Simulation summary

[Ir(H₂O)₆]^3+ + NO₃^- <=> [Ir(NO₃)(H₂O)₅]^2+ + H₂O (aqueous), ligand, in any protonation state: nitrate / LC-ωPBE-D3(BJ)/SMD//B3LYP-D4 with no outer waters (remark: the same calculation in ωB97M-V/SMD missed its lab check; the method's mean absolute error on like measurements is 8.8 log units) / lg K for complex formation at 25 °C: 4.7
orthorhombic Y₃Cu₄Ge₄ (Immm), r2SCAN structure, axes a < b < c / HSE06 + Boltzmann transport with a constant mean free path (remark: the same calculation in r2SCAN missed its lab check; so anisotropic that a polycrystal's value can lie far from the mean) / ordinary Hall coefficient R0 at 295 K in a weak field parallel to a (negative for electron-like carriers): 5.36 ×10⁻¹⁰ m³/C / ordinary Hall effect (OHE) coefficient in a weak b-axis magnetic field at 295 K (negative for electrons): 9.24 ×10⁻¹⁰ m³/C / low-field ordinary RH (295 K, H ∥ c): 12.1 ×10⁻¹⁰ m³/C / ordinary ⟨RH⟩ (295 K, B → 0, orientation average): 8.89 ×10⁻¹⁰ m³/C
amorphous InGaZnO4 of low density (4.75 g/cm³), Zn atom (bonded to 3 O; 2.39 Å from the defect) at interstitial H (charge +1; as a hydroxyl; nearest metals Ga at 2.2 Å, Zn at 2.3 Å, Zn at 2.4 Å, In at 3.1 Å and Ga at 3.1 Å) / r2SCAN (remark: not checked against measurements; a learned potential made the glass; includes a lasting rearrangement of the glass; without the cell's charged background, about 0.2 eV higher per unit of positive charge; with the core hole its sign may differ) / initial-state ΔBE(Zn 1s) vs. the Zn mean in the defect-free film: 0.94 eV / initial-state contribution to the Zn 1s binding energy shift, referenced to the same atom with no defect present: 0.11 eV
α-cristobalite SiO₂(101) surface with 4.9 single silanol groups per nm², band of the skeletal bend at N bonded to two C and Mo (mixed with the skeletal bend at Mo bonded to three N and O; one mode per cell) at the reacting site after the step O-H* + Mo(NtBu)2(NMe2)2 → O-Mo(NtBu)2(NMe2)* + HNMe2, 1.6 nm² cell / r2SCAN+rVV10 (remark: not checked against measurements; the product may have lower forms) / IR intensity per cell with the field normal to the surface: 0.1 km/mol
gaseous Cu(OtBu), name: (tert-butoxo)copper / binary-encounter-Bethe (BEB) theory on Hartree-Fock orbitals with an ωB97M-V threshold (remark: not checked against measurements; Hartree-Fock's electronic state may differ from DFT's) / total ionisation cross section σ_ion for 70 eV electrons: 15.2 Å² / total ionisation cross section σ_ion for 100 eV electrons: 15.4 Å² / total ionisation cross section σ_ion for 200 eV electrons: 13.2 Å² / total ionisation cross section σ_ion for 500 eV electrons: 8.45 Å² / total ionisation cross section σ_ion for 1000 eV electrons: 5.33 Å²
gas-phase reaction MoOF4 + cyclo[NHSiH2NHSiH2] → Mo(cyclo[NSiH2NHSiH2])(OH)F4, second reactant: a molecular model of a silazane ring of two Si; surface modeled: silicon nitride / transition-state theory with Eckart tunneling on PW6B95-D3(BJ)//ωB97X-D3(BJ) (remark: not checked against measurements; a structure keeps a stray imaginary mode) / log10 of the bimolecular rate constant in cm³/(molecule·s) at 100 °C (high-pressure limit): -33.5 / log10 of the bimolecular rate constant in cm³/(molecule·s) at 200 °C (high-pressure limit): -29.7 / log10 of the bimolecular rate constant in cm³/(molecule·s) at 300 °C (high-pressure limit): -27.1 / log10 of the bimolecular rate constant in cm³/(molecule·s) at 400 °C (high-pressure limit): -25.3
(111) surface of TiN with a full NH overlayer where the next nitrogen layer would lie, Si atom (in C3H9Si; bonded to 3 C, and to N of the surface) of the adsorbed product of the step N-H* + SiMe3(NMe2) → N-SiMe3* + HNMe2, coverage 1.08 per nm² / r2SCAN ΔSCF on r2SCAN+rVV10 geometries (remark: not checked against measurements; an idealized termination; the product may have lower forms) / initial-state part of the Si 2p3/2 shift (relative to Si bonded to N and 3 C in gaseous SiMe3(NMe2), after adding the adsorbate-free surface's work function): -0.52 eV
bare Si0.5Ge0.5(100), with buckled dimers (p(2×2)) versus amorphous SiO2 with 4.1 OH per nm², initial uptake of SiHCl3 with no inhibitor, precursor at 10 Pa / transition-state theory on rev-vdW-DF2//r2SCAN+rVV10 (no better than guessing on published processes) (remark: this method missed its lab check on sticking probabilities; first steps on ideal surfaces, not a film's selectivity; one patch of a glass that a learned potential made; the limits are for a further step that takes 1 s or no time; the slab has a lower form; this approach missed its lab check on selectivity) / lower bound on log₁₀ of the uptake rate on bare SiGe relative to that on SiO₂ (T = 600 °C): 1.2 / log10 uptake rate ratio (bare SiGe over SiO₂, 600 °C, upper bound): 3.2
amorphous indium gallium zinc oxide with an atomic ratio of In:Ga:Zn = 2:2:1, O atom (bonded to 2 In, 1 Ga and 1 Zn at 1.82 to 2.37 Å), defect-free, quenched sample 2 / LAK on r2SCAN geometries (remark: such values missed their lab check; a learned potential made the glass) / ¹⁷O quadrupolar coupling constant C_Q: 2.59 MHz
CHCCCH(ads) on IrSi(011) (b < a < c setting) with outermost Si layer / detailed balance with unit sticking on optB88-vdW//rev-vdW-DF2 (remark: the same calculation in rev-vdW-DF2 missed its lab check on binding energies) / log10(k_des/s⁻¹) at 200 °C: -10.8 / log10(k_des/s⁻¹) at 300 °C: -5.7 / log10(k_des/s⁻¹) at 400 °C: -2.1
amorphous indium gallium zinc oxide with an atomic ratio of In:Ga:Zn = 1:1:4, In atom (neighbours O at 2.08, 2.13, 2.14, 2.16 and 2.62 Å; nearest metal Zn at 3.02 Å; 2.49 Å from the defect) at interstitial H (charge +1; as a hydroxyl; nearest metals Zn at 2.3 Å, Zn at 2.4 Å, Zn at 2.4 Å, In at 2.5 Å and Zn at 2.6 Å) / LAK on r2SCAN geometries (remark: such values missed their lab check, which had only other elements; a learned potential made the glass; includes a lasting rearrangement of the glass) / ¹¹⁵In quadrupole coupling C_Q (eQV_zz/h): -216 MHz / electric-field-gradient (EFG) asymmetry η: 0.70
Ni_6 cluster on α-Al₂O₃(0001) hydroxylated with 15.3 bridging OH per nm², unreacted with the surface / HSE06+D3(BJ)//r2SCAN+rVV10 (remark: the same calculation in r2SCAN+rVV10 missed its lab check; the flat form isn't level) / energy of the heaped or upright form less the flat-lying form: 0.62 eV
4H-carborundum (P6₃mc), Mg_Si-Cᵢ associate, 4H polytype, charge 0, on the Si site with 4 C at 1.88 to 1.89 Å and the C site with 4 Si at 1.88 to 1.90 Å, atom: C with 1 C at 1.24 Å, 2 Si at 1.88 to 1.91 Å and 1 Mg at 2.26 Å, part of the defect / r2SCAN ΔSCF (remark: such values missed their lab check) / initial-state contribution to the C 1s core-level shift relative to the average over C sites in the perfect crystal: 1.25 eV
thermal ALD of CuAl2 on Al-terminated θ-CuAl2(001) from [Cu(iPr-amd)]2, then Al(C2H5)3, doses: 10 Pa for 2 s then 100 Pa for 10 s, with 5 s purges, iPr-amd: N,N'-diisopropylacetamidinate / a mean-field microkinetic model on optB88-vdW//rev-vdW-DF2 (worse than guessing on published processes) (remark: this model missed its lab check; the precursor already loosens a ligand as it lands; the model has no sink for the precursor's carbon, so any that stays limits growth; saturation is unsure, as dense layers rebuild the surface; the cycles deposit an excess of the co-reactant's metal, with solid AlN favoured; the co-reactant alone keeps depositing its own metal) / net Al GPC at 400 °C: 3.0 atoms/nm² / net Cu GPC at 400 °C: 0.018 atoms/nm²
gas-phase reaction Mg(NEtMe)2 + NH3 → Mg(NH2)(NEtMe) + HNEtMe / transition-state theory on ωB97M(2)//PBE0-D3(BJ) (remark: not checked against measurements; the saddle lies below the separated products; the reactants first form a complex; the barrier from the reactants' complex may be much higher) / log10 of the pseudo-first-order rate coefficient (s⁻¹) at 300 °C under 100 Pa of the co-reactant: 6.7 / log10 of the pseudo-first-order rate coefficient (s⁻¹) at 400 °C under 100 Pa of the co-reactant: 6.1
gas-phase reaction Ge(NMe2)2(OH)2 → Ge(NMe2)2(OH) + OH / a collision-limit estimate on PBE0-D3(BJ) (remark: not checked against measurements) / log₁₀ of the upper-bound high-pressure-limit rate coefficient in s⁻¹ at 200 °C: -27.0 / log₁₀ of the upper-bound high-pressure-limit rate coefficient in s⁻¹ at 300 °C: -19.0 / log₁₀ of the upper-bound high-pressure-limit rate coefficient in s⁻¹ at 400 °C: -13.5